Computed values

Si(SiH3)F2-SiH3 + HO2⁻ reaction in water (Si–Si bond oxidation, silicon cluster model), 1 further explicit water, etchant at 1 mol/L, multistep oxidation
functional: PBE0-D3(BJ)/SMD//B3LYP-D4
remark: this method missed its lab check; no saddle was found, so a constrained structure stands in for it; with so few waters the separated reactants lie too high, so the etchant seems too reactive
relative Gibbs energy of TS1 (Si-O formation, 25 °C, separated reactants taken as zero): 26.1 kJ/mol

otherwise H-covered Ge(001) with a (2×1) reconstruction, reaction SiH2Cl* + H* → SiH2* + HCl(g) (elimination from an adsorbed fragment; the group's Cl leaves with the other site's H) at the two atoms of one dimer (Ge-SiH2Cl and Ge-H), 2.56 nm² surface cell
functional: ωB97M-V//r²SCAN+rVV10
remark: not checked against measurements
best-site reaction energy, products separated: 2.16 eV

GaP (gallium phosphide), defect pair of substitutional Te on the P site and the P vacancy, charge +1, spin 1/2, about C1 symmetry, nucleus: Ga with 3 P at 2.37 to 2.38 Å, with the most spin
functional: HSE06
remark: this charge is never the stable one; the isotropic part lacks core polarization
principal value of A(⁶⁹Ga) closest to zero: 1596 MHz
⁶⁹Ga A-tensor eigenvalue of intermediate magnitude: 1599 MHz
largest-magnitude principal value of the ⁶⁹Ga hyperfine tensor: 1821 MHz

wurtzite AlN alloyed with Be and Zr at 12.5% and 12.5% of the cation sites, respectively, stress-free, one Al36Be6Zr6N48 SQS, homogeneous ferroelectric reversal along the path through the layered-hexagonal nonpolar reference
functional: r²SCAN+rVV10
remark: not checked against measurements
energy barrier for polarization reversal: 173.9 meV per formula unit
energy of the switched state relative to the initial state, with the dopant sites unchanged: -3.5 meV per formula unit
½ΔP on switching, c-axis component: 120.3 μC cm⁻²

Si(110) with a monolayer of H (one on each outermost Si atom), etch step (*Si)(*SiH)SiI2 → the surface without it + SiI2(g) (SiI2 leaving; once the site has reacted with 1 HI), 1.25 nm² surface cell
functional: transition-state theory on RPBE//r²SCAN+rVV10
remark: r2SCAN+rVV10 missed its lab check on barriers
log10(k/s⁻¹) for barrier crossing at 25 °C: 2.2
log10(k/s⁻¹) for barrier crossing at 250 °C: 7.2
log10(k/s⁻¹) for barrier crossing at 600 °C: 9.9

zb-ZnS(110), bare, etch step Br2(g) → Br (on 1 S) + Br (on 2 Zn) (Br2 breaking its Br-Br bond), 1.22 nm² surface cell
functional: rev-vdW-DF2//r²SCAN+rVV10
remark: not checked against measurements
reactant adsorption energy before reaction (negative means binding): -0.79 eV
product energy with respect to the separated reactants: -0.40 eV

HfSiO4 (I41/amd), La on Hf's site next to Ti on Hf's site, charge +1, spin 1, about C1 symmetry, nucleus: Si with 4 O at 1.60 to 1.64 Å, 1.64 Å from the atom with the most spin
functional: DD-PBE0 on HSE06 geometries
remark: the isotropic part lacks core polarization
A_iso(²⁹Si): 13.6 MHz
anisotropic ²⁹Si hyperfine constant b (A∥ = a + 2b): -0.57 MHz

hexagonal lanthanum oxide, defect pair of substitutional Si on the La site and substitutional Y on the La site, charge 0, spin 1/2, about Cs symmetry, nucleus: La with 7 O at 2.37 to 2.83 Å, 5.2 Å from the atom with the most spin
functional: HSE06
remark: this charge is never the stable one
net spin within the atom's Voronoi cell: 0.052 electrons
l = 1 component of the spin population in the atom's PAW sphere: 0.002 electrons
d-projected spin magnetization within the atom's PAW sphere: 0.021 electrons
f-orbital spin population in the atom's PAW sphere: 0.006 electrons

Pt_Si in ZrSi2(021) (Si termination, depth 0.4 Å), lattice constants c < a < b, Pt shifts off the site in the relaxed structure
functional: rev-vdW-DF2
shortest Pt–Zr distance: 2.92 Å

reaction [Pd(C3H4N2)(H2O)3]²⁺ + C3H4N2 ⇌ [Pd(C3H4N2)2(H2O)2]²⁺ + H2O in aqueous solution, ligand, in any protonation state: pyrazole
functional: ωB97M-V/C-PCM//B3LYP-D4 with no outer waters
remark: the same calculation in ωB97M-V/SMD missed its lab check
log K for binding at 25 °C: 10.6

aqueous cleavage of the Si-N bond of Si(OPO(OH)2)(OH)2-NHSiH3 (a cluster model of nitride in phosphoric acid) by two HF, 3 more waters included explicitly, 1 mol dm⁻³ etchant with its components already associated, proceeds associatively
functional: ωB97M-V/SMD//B3LYP-D4
remark: this method missed its lab check; the change with temperature is unreliable; ωB97M-V's Si-N barriers are far below those from measured etch rates
Gibbs energy of activation at 80 °C taken as the largest increase from the reactants or any preceding minimum: 35.8 kJ/mol
log₁₀(k_TST/s⁻¹) per bond (80 °C, [preassociated etchant] = 1 M): 7.6

amorphous indium gallium oxide with an atomic In:Ga ratio of 2:1, Ga atom (bonded to 5 O; 3.45 Å from the defect) at an O vacancy (charge +2; the missing O was bonded to 2 In and 1 Ga; nearest metals In at 2.0 Å, In at 2.1 Å, Ga at 2.4 Å, In at 2.9 Å and Ga at 3.4 Å)
functional: r²SCAN
remark: such values missed their lab check; a learned potential made the glass; includes a lasting rearrangement of the glass
⁷¹Ga QCC (C_Q): -9.6 MHz
EFG asymmetry parameter η: 0.63